DFT results

crystal  space group  functional  interband ε2 (3 eV)  interband ε2 (5 eV)
Mg-Ga-Sn compound MgGa3Sn  Pmmn  r²SCAN  11  2.1
Zr-W-Ni compound Zr2WNi  P4/mmm  r²SCAN  15  14